DFT results

InTa(PO$_{4}$)$_{2}$ (P2$_{1}$/c) was studied in r2SCAN, where its density equals 4.07 g/cm³, its energy above competing phases equals 51 meV/atom and its cohesive energy equals 5.77 eV/atom.

Ra$_{3}$Ba$_{2}$Ge$_{3}$ (I4cm) was studied in r2SCAN (remark: the magnetic order is undecided), where its largest atomic moment equals 0.03 μB, its magnetisation equals 0.01 T, its size of the spin polarisation at Fermi level equals 58 % and its lead of parallel spins over the best other order equals 4 meV per magnetic atom.

RbLiGe$_{2}$I$_{6}$ (R3) was studied in r2SCAN, where its theoretical band gap equals 2.39 eV.

KNaTm2Pb4 (P4/mmm) was studied in r2SCAN, where its density equals 8.70 g/cm³, its energy above competing phases equals 38 meV/atom and its states at Fermi level equals 0.28 per eV per atom.

Within a learned potential, harmonic, on a structure that the potential relaxed and DFT didn't, molybdenum digermanide (Pnma) (element: Ge) is found to have a lowest optical phonon at Γ (negative if imaginary) by a learned potential of 114 cm⁻¹, a highest phonon at Γ without the LO shift by a learned potential of 303 cm⁻¹, a lowest phonon among the waves that double the cell (negative if imaginary) by a learned potential of 71 cm⁻¹, a most imaginary phonon (negative, or 0 if there is none) by a learned potential of 0 cm⁻¹, a top of the phonon spectrum by a learned potential of 325 cm⁻¹ and a mean phonon frequency by a learned potential of 205 cm⁻¹.

Within HSE06, GaAlGe$_{2}$Te$_{2}$ (R3m) is found to have a theoretical band gap of 1.26 eV.

Ba$_{2}$IrO$_{4}$ (I4/mmm) was studied in r2SCAN, where its width of the clear window above the lowest plasmon equals 0.79 eV, its width of the hyperbolic range of photon energy equals 0.94 eV, its chroma C* equals 5, its lightness L* equals 48, its redness a* equals -4 and its yellowness b* equals 3.

ThZrSb$_{2}$Te$_{2}$ (Imm2) was studied in r2SCAN+D4, where its volume equals 29.0 Å³/atom.

InAlF4 (C2/c) was studied in HSE06, where its theoretical band gap equals 3.08 eV.

Within r2SCAN, ScPt$_{2}$Zn (Fm$\bar{3}$m) is found to have a formation energy of -0.99 eV/atom.

Within r2SCAN, Y2BiPa3O12 (Cmmm) is found to have a formation energy of -3.62 eV/atom.

Within r2SCAN, RbKWO$_{4}$ (Cmcm) is found to have a formation energy of -2.35 eV/atom.